Simulation summary

[transition-state theory on r2SCAN+rVV10 (no better than guessing on published processes)] clean Ge(100)-p(2×2) with buckled dimers vs. amorphous SiO2 with 4.1 OH/nm², initial uptake of GeH4 with no inhibitor, precursor pressure of 10 Pa (remark: this method missed its lab check on sticking probabilities; first steps on ideal surfaces, not a film's selectivity; one patch of a glass that a learned potential made; the reference surface relaxed to a lower form; the slab has a lower form; this approach missed its lab check on selectivity; uptake on bare Ge may be too low): log10 of the uptake rate on bare Ge over that on SiO2 (400 °C) = 9.2
[r2SCAN+rVV10] clean Ge(001)-2×1, reaction P (adatom) + Ge (top layer) → P (top layer) + Ge (adatom) (an adatom's exchange into the top layer), 2.56 nm² cell: zero-point correction to the activation barrier = -0.01 eV, zero-point correction to the reaction energy = 0.00 eV
[rev-vdW-DF2] Langmuir–Hinshelwood reaction NH2* + O* → NH* + OH* on the Si termination of IrSi(011) (axis convention b < a < c) (remark: not checked against measurements): reaction energy (each species adsorbed separately) = 0.00 eV
[transition-state theory on r2SCAN+rVV10] amorphous Si2N2O slab bearing NH2 (1.7 nm⁻²), OH (3.4 nm⁻²) and NH (3.4 nm⁻²), (cyclopentadienyl)tris(dimethylamido)hafnium adsorbed, slab cell with a surface area of 1.18 nm² (remark: not checked against measurements; one patch of a glass that a learned potential made; the slab has a lower form): Arrhenius activation energy of molecular desorption (250 °C) = 0.91 eV, log10 of the prefactor of molecular desorption in s⁻¹ (250 °C) = 19.5, log10 of the rate constant of molecular desorption in s⁻¹ (150 °C) = 8.6, log10 of the rate constant of molecular desorption in s⁻¹ (250 °C) = 10.7, log10 of the rate constant of molecular desorption in s⁻¹ (350 °C) = 12.1, log10 of the rate constant of molecular desorption in s⁻¹ (450 °C) = 13.1
[PBEsol + Boltzmann transport with a constant mean free path] monoclinic Ba3Li4Sn8 (C2/m, #12), relaxed using the r2SCAN functional, b the shortest axis and a the longest (remark: the same calculation in r2SCAN missed its lab check; so anisotropic that a polycrystal's value can lie far from the mean): apparent carrier density from the size of the mean Hall coefficient at 295 K = 0.293 ×10²² cm⁻³, Hall mobility at 295 K per nm of mean free path = 3.09 cm²/(V s)
[r2SCAN+rVV10] polar o-Hf0.5Zr0.5O2 with 12.5% of the cations replaced by Y and 3.12% of the O sites left vacant as compensation, (001) thin film under 0% epitaxial strain, equal biaxial, one Hf14Zr14Y4O62 SQS supercell, single-domain, Cartesian 1 along the longest lattice vector of the polar cell, 3 along +P with fluorite as the zero of polarization (remark: not checked against measurements): elastic constant C11 = 339 GPa, elastic constant C22 = 381 GPa, elastic constant C33 = 386 GPa, elastic constant C23 = 133 GPa, elastic constant C13 = 117 GPa, elastic constant C12 = 146 GPa
[RPBE on r2SCAN geometries] added Rh atom in a-Ta4N5, initially placed in the largest voids and relaxed, averaged over sites (remark: the same calculation in r2SCAN missed its lab check; a learned potential made the glass; the glass settled further at some sites; single hops understate the barrier to diffusion): barrier of the easiest single hop = 1.18 eV, solution energy at the easiest hop's saddle (against bulk Rh) = 1.60 eV
[LAK on r2SCAN geometries] amorphous In-Ga-Zn-O (In:Ga:Zn = 1:2:1), O atom (of a hydroxyl; neighbours Zn at 1.99 Å (which has 4 O), Zn at 2.03 Å (4 O), Zn at 2.09 Å (4 O); H at 0.967 Å; 0.97 Å from the defect) at interstitial H (charge +1; as a hydroxyl; nearest metals Zn at 2.5 Å, Zn at 2.5 Å, Zn at 2.5 Å, Ga at 3.2 Å and Ga at 3.2 Å) (remark: such values missed their lab check; a learned potential made the glass): quadrupole coupling C_Q of ¹⁷O = -6.70 MHz, field-gradient asymmetry η = 0.16